Simulation summary

## lithium nitridoborate (P42/mnm), gap: HSE06, wavelength: 589, thickness: 500
r2SCAN with independent particles and HSE06's gap, at long wavelengths results
long-wave refractive index by independent particles: 1.92
long-wave birefringence by independent particles: 0.112